DFT results

compound	space group	system	theory	remark	result
cubic BAs	-	interstitial oxygen, uncharged	PBEsol	from a small supercell, whose images affect the defect strongly; rough, as an atom is too loosely held to be harmonic	O–B stretching force constant for the nearest B atom 28.0 eV/Å²; O–As stretching force constant for the nearest As atom 23.1 eV/Å²; O–As stretching force constant for the 2nd nearest As atom 4.4 eV/Å²; O–B stretching force constant for the 2nd to 3rd nearest B atoms 2.4 eV/Å²
SiH2* → SiH* + H* on Mo(321)	-	-	optB88-vdW//rev-vdW-DF2	not checked against measurements	reaction energy relative to isolated adsorbed species, without coadsorbate interactions -0.51 eV
the reaction Ta(CH3CH(CH2)CH3)I4* + H* → TaI4* + CH3CH(CH3)CH3* on Al-terminated Al3Ta(110)	-	-	harmonic transition-state theory on optB88-vdW//rev-vdW-DF2	the same calculation in rev-vdW-DF2 missed its lab check on barriers	log10 of the forward rate constant in s⁻¹ at 200 °C, per site at unit coverages 8.1; log10 of the forward rate constant in s⁻¹ at 300 °C, per site at unit coverages 9.0; log10 of the forward rate constant in s⁻¹ at 400 °C, per site at unit coverages 9.6; 300 °C reverse rate constant per site at unit coverages, log10(k/s⁻¹) -6.2
zinc blende SiGe	-	interstitial zinc, an ordered alloy, charge 0, atom: Zn with 4 Si at 2.47 Å and 6 Ge at 2.82 to 2.84 Å, part of the defect	HSE06 ΔSCF on r²SCAN geometries	such values missed their lab check, which had only other elements; one k-point can split like atoms by about 0.3 eV	Zn 2p core-level binding energy shift relative to substitutional Zn on the Si site in charge state -2 1.43 eV
surface reaction Rh(CH3)(PF3)2_ads → Rh(PF3)2_ads + CH3_ads over Rh(211)	-	-	rev-vdW-DF2	this method puts whole depositions too far uphill	reaction energy relative to isolated adsorbed species, without coadsorbate interactions -0.73 eV
amorphous InGaZnO4 of low density (5.53 g/cm³)	-	Zn atom (neighbours O at 1.88, 1.94, 2.05 and 2.06 Å; nearest metal Zn at 2.91 Å; 4.56 Å from the defect) at an O vacancy (charge +1; the missing O was bonded to 1 In and 2 Ga; nearest metals Ga at 1.7 Å, In at 2.2 Å, Ga at 2.5 Å, Zn at 3.0 Å and Ga at 3.5 Å)	LAK on r²SCAN geometries	a learned potential made the glass; it may ionize in a larger cell; this form is never the stable one in HSE06	Ns↑ − Ns↓ in the atom's PAW sphere 0.005 electrons; atomic p spin population (PAW sphere) 0.004 electrons; d spin density integrated over the atom's PAW sphere 0.000 electrons
the gas-phase ion-pair formation e⁻ + InMe(SMe) → In(SMe)⁺ + CH3⁻ + e⁻	-	-	B2GP-PLYP-D3(BJ)//ωB97X-D3(BJ)	not checked against measurements	thermodynamic threshold (T = 0 K) 8.64 eV
amorphous MoO3 with 4.1 OH per nm² (a model of molybdenum's native oxide), carrying the product of Mo(CO)6 → Mo(CO)5* + CO	-	reaction Mo(CO)5* + H2 → Mo(CO)4(H2)* + CO, slab cell with a surface area of 1.46 nm²	HSE06-D3(BJ)//r²SCAN+rVV10	not checked against measurements; from a constrained structure, not a true saddle; one patch of a glass that a learned potential made; the precursor's own reaction is doubtful	reaction barrier from the adsorbed state 1.35 eV; energy of the transition state with respect to the separated reactants 1.17 eV
amorphous 3:1:2 indium-gallium-zinc oxide	-	O atom (of a hydroxyl; neighbours In at 2.14 Å (which has 6 O), In at 2.31 Å (6 O), In at 2.46 Å (6 O); H at 0.977 Å; 0.98 Å from the defect) at interstitial H (charge +1; as a hydroxyl; nearest metals In at 2.6 Å, In at 2.7 Å, In at 2.8 Å, Ga at 2.8 Å and In at 2.9 Å)	r²SCAN ΔSCF	a learned potential made the glass; without the cell's charged background, about 0.2 eV higher per unit of positive charge	XPS chemical shift ΔEb of the O 1s level relative to its mean in the defect-free film 1.38 eV
gaseous AlCl(NHMe)	-	name: chloro(methylamido)aluminium	r²SCAN-D4//ωB97X-D3(BJ)	not checked against measurements	ionization energy without geometry relaxation 8.26 eV; first adiabatic ionization energy 7.33 eV; vertical electron affinity (VEA) 1.05 eV; adiabatic EA 1.52 eV; anion VDE 1.97 eV
B4 ZnO	-	substitutional nitrogen impurity at the oxygen site, charge 0, spin 1/2, about Cs symmetry, nucleus: N with 4 Zn at 1.96 to 2.01 Å, part of the defect and with the most spin	PBEsol on HSE06 geometries	its structure isn't quite that of the measured centre	¹⁴N isotropic hyperfine coupling constant 13.8 MHz; dipolar hyperfine coupling T of ¹⁴N (A∥ = A_iso + 2T) 21.7 MHz; ¹⁴N nuclear quadrupole coupling constant 3.57 MHz; spin density integrated over the atom's Voronoi cell 0.473 electrons
an extra H atom in amorphous Ti37Al27C36	-	in one cell, at the most stable site, with nearby atoms Ti 1.92, Ti 1.99, Ti 2.03, Ti 2.22 Å away	r2SCAN	a learned potential made the glass	frequency of the lowest of three localized H vibrations with the host held fixed 698 1/cm; frequency of the second-lowest of the three hydrogen vibrational modes with the host held fixed 950 1/cm; ν_max of the three H modes (host fixed) 1357 1/cm
Ge(111) with a full layer of Cl, one on each top Ge atom	-	etch step H(g) → H (on its neighbour Ge), with none of the surface's bonds parted (the first reaction of H• near the Ge-Ge back bond of (*Ge)3GeCl), A = 1.25 nm² per surface cell	transition-state theory on HSE06-D3(BJ)//r²SCAN+rVV10	this method missed its lab check on barriers; a lower path may exist; another bond may react more easily; semilocal DFT tends to lower or remove radicals' barriers; the saddle may be that of another motion	lg(r/s⁻¹) per free surface site at 25 °C, starting from the gas at a pressure of 1 Torr 2.4; lg(r/s⁻¹) per free surface site at 250 °C, starting from the gas at a pressure of 1 Torr 3.6; lg(r/s⁻¹) per free surface site at 600 °C, starting from the gas at a pressure of 1 Torr 4.3
[InF2(H2O)4]⁺ dissolved in water	-	octahedral coordination, spin singlet	B3LYP-D4/C-PCM with no outer waters	a structure keeps a stray imaginary mode	max. harmonic vib. freq. 3803 1/cm
clean TiN(100)	-	reaction MoOF4 → MoOF3* + F* at a full inhibitor layer of acetic acid (bound by AcOH → C2H3O2* + ½ H2; 5.6 per nm²), at a gas pressure of 10 Pa, in a 1.78 nm² simulation cell	transition-state theory on rev-vdW-DF2//r²SCAN+rVV10	not checked against measurements; each molecule is taken to wait as the bound ion; from a constrained structure, not a true saddle; its electronic state is in doubt; other bonds change too; the adsorbed precursor is ionized, so this holds only at about one per cell; the inhibitors move aside, over an unknown barrier; the product can fall back, so it assumes a further step that takes 1 s; with estimated vibrations	log10 of the net rate per site in s⁻¹ at 250 °C, ignoring competing reactions -7.9; log10 of the net rate per site in s⁻¹ at 400 °C, ignoring competing reactions -9.3; log10 of the net rate per site in s⁻¹ at 550 °C, ignoring competing reactions -10.2
wurtzite AlN	P6_3mc	substitutional hafnium impurity at the aluminum site, defect charge +1, concentration 1e20 cm⁻³, carrier-phonon scattering not included	r²SCAN + T-matrix and Boltzmann transport	this method missed its lab check on dopants that give free carriers; the defect's scattering is probably a little low	average defect scattering rate of 2 THz phonons from the force-constant difference alone 0.39 ns⁻¹; average defect scattering rate of 3 THz phonons from the force-constant difference alone 2.3 ns⁻¹; average defect scattering rate of 4 THz phonons from the force-constant difference alone 8.9 ns⁻¹; average defect scattering rate of 6 THz phonons from the force-constant difference alone 75 ns⁻¹; average defect scattering rate of 8 THz phonons from the force-constant difference alone 55 ns⁻¹; average defect scattering rate of 12 THz phonons from the force-constant difference alone 23 ns⁻¹
HfO2	Pca2_1	silicon-vacancy pair (Si_Hf–V_O), most favourable atomic arrangement for each defect charge	r2SCAN	its two charges lie on unlike sites or axes; not checked against measurements	donor level (0/+) above Ev 3.56 eV; pressure coefficient of ε(+1/0) − EV 64 meV/GPa; pressure coefficient of the energy separation from the (+1/0) level up to the CBM -53 meV/GPa
RuAl	Pm-3m	free-standing (100) slab, 1.04 nm thick,, 7 atomic layers, Al-terminated on both sides, ordered Cl adlayer of 5.6 atoms/nm² on the top surface, T = 300 K, transport along [011]	PBEsol on rescaled r²SCAN geometries	not checked against measurements	conductance per unit width in the ballistic limit 10.8 G₀/nm; G_ballistic/A 0.807 ×10¹⁵ S/m²; ballistic conductance per area normalized to the bulk value 0.589; CRTA conductivity divided by the bulk value at identical τ 0.488; ballistic conductance ratio G/G_clean (same crystallographic direction) 1.03
Nb2N	P-31m	interstitial tungsten	optB86b-vdW on r²SCAN geometries	not checked against measurements; a lower, disordered structure isn't counted; it pushes an atom of N off its site	impurity formation energy of W with μ_W = E_bulk(W) 7.43 eV
otherwise H-passivated 4H-SiC(0001) surface with bilayer-high steps	-	reaction BH2* → BH* + H* (decomposition of an adsorbed fragment; the group's H moves to a surface C atom that is two bonds from its site) at two neighbouring atoms of a step's edge (C-BH2 and bare C), lateral cell area of 2.62 nm²	transition-state theory on rev-vdW-DF2//r²SCAN+rVV10	r2SCAN+rVV10 missed its lab check on barriers	lg(k/s⁻¹) at 1100 °C 10.4; lg(k/s⁻¹) at 1350 °C 10.8; lg(k/s⁻¹) at 1600 °C 11.1
reaction [Ga(H2O)6]³⁺ + C4H4O6²⁻ ⇌ [Ga(C4H4O6)(H2O)4]⁺ + 2 H2O in aqueous solution	-	ligand, in any protonation state: L-tartrate	PBE0-D3(BJ)/SMD//B3LYP-D4 with 12 explicit outer waters	the same calculation in ωB97M-V/SMD missed its lab check; the method's mean absolute error on like measurements is 2.2 log units	lg K for complex formation at 25 °C 8.2
the aqueous conversion of [Ga(NH3)5(H2O)]³⁺ (octahedral, singlet) to [Ga(NH3)5]³⁺ (trigonal bipyramidal, singlet)	-	balanced by liquid water	r²SCAN-D4/SMD//B3LYP-D4 with no outer waters	not checked against measurements	change in standard Gibbs free energy at 25 °C 18.7 kJ mol⁻¹
O*-assisted transformation of Ru(acac)3* into Ru(CH3C(O)CHC(CH2)O)(acac)2* and OH* on Ru(0001)	-	acac: acetylacetonate	rev-vdW-DF2	the barrier may be too low, as DFT didn't follow the whole path	r(C···H) of the scissile bond in the transition structure 1.44 Å; length of the forming H-O bond in the transition state 1.16 Å; magnitude of the TS imaginary frequency with the slab atoms held fixed 1005 1/cm; net adsorbate charge at the transition state from Bader analysis -1.75 e; ΔE_ZPE‡ for the forward reaction -0.13 eV
CuAl	C2/m	copper vacancy, Cu site, Wyckoff position 4i, nearest neighbor Al at 2.38 Å, β = 125°	r²SCAN + dilute-defect thermodynamics	not checked against measurements	low-T effective defect formation energy, E_f^eff, for the on-stoichiometry crystal 0.64 eV
amorphous HfO2/amorphous SiO2 stack sandwiched between TiN(001) electrodes with 1.7 additional oxygen atoms/nm²	-	model's 27 O atoms bonded to three Hf in the amorphous HfO2 in a stack	PBEsol on r²SCAN geometries	atoms' shifts narrowly missed their lab check; one small model of the interface; the shift's zero is unsure by a few tenths of an eV	O 1s ΔBE (initial state, mean) vs. the a-HfO2 average at 3–5.5 Å from the metal 0.08 eV; lowest O 1s binding energy shift in the initial-state approximation, relative to the average binding energy in amorphous HfO2 at 3–5.5 Å from the metal -0.50 eV; upper end of the range of initial-state O 1s XPS shifts relative to the mean line 3 to 5.5 Å away from the metal in amorphous HfO2 0.59 eV
an isolated pair of neutral C and K atoms	-	lowest electronic state found, head-on collision, by centre-of-mass energy	scalar-relativistic Hartree-Fock	not checked against measurements	classical turning point at 1 eV 1.882 Å; classical turning point at 3 eV 1.711 Å; classical turning point at 10 eV 1.301 Å; classical turning point at 30 eV 0.996 Å; classical turning point at 100 eV 0.747 Å; classical turning point at 300 eV 0.522 Å
the reaction CH3CH2OH* + Cl* → CH3CH2O* + HCl* on Ir(111)	-	-	RPBE//rev-vdW-DF2	not checked against measurements	reaction energy relative to isolated adsorbed species, without coadsorbate interactions 1.25 eV
Cu adatom on fcc Cu(100)	-	larger supercell (175 sites), unreconstructed surface	PBEsol	not checked against measurements	formation energy with respect to the bulk 0.72 eV
polar Pca2₁ orthorhombic Hf0.5Zr0.5O2	-	(111) film, -1% biaxial strain, Hf16Zr16O64 SQS cell, homogeneous polarization switching via the tetragonal phase	LDA	the same calculation in r2SCAN+rVV10 missed its lab check; real films switch at far lower fields	intrinsic Ec from the steepest slope of the path (forward) 14.2 MV/cm; ideal coercive field from the steepest point of the switching energy profile, backward 14.8 MV/cm
Si(100)-(2×1), with one Cl on each dimer atom	-	C atom (in C4H10AlO; bonded to H, O and 2 C) of reacted AlMe2(OiPr) (split into C4H10AlClO (with Cl from the slab, with no bond to the surface) and CH3 (on Si)), coverage 0.85 per nm²	PBEsol ΔSCF on r²SCAN+rVV10 geometries	its lab check passed, but had no case like this; other products may be lower	C 1s binding energy (referenced to the vacuum level of the adsorbate-free surface, calibrated to one measured line) 291.16 eV
amorphous Al2O3 with 7.2 OH/nm²	-	PCl3 adsorbed, at a gas pressure of 10 Pa, in a 1.11 nm² simulation cell	transition-state theory on optB88-vdW//r²SCAN+rVV10	not checked against measurements; includes a surface proton's move; one patch of a glass that a learned potential made; the slab has a lower form	log10 θeq of the intact molecule at 250 °C, neglecting reactions -5.8
α-cristobalite SiO2(101) with 4.9 single silanols per nm²	-	-	r²SCAN ΔSCF on r²SCAN+rVV10 geometries	its lab check passed, but had no case like this	Si 2p3/2 core-level binding energy of an interior atom about 4 Å below the surface (relative to vacuum, calibrated against one experimental peak) 108.64 eV; O 1s core-level binding energy of an interior atom about 4 Å below the surface (relative to vacuum, calibrated against one experimental peak) 537.97 eV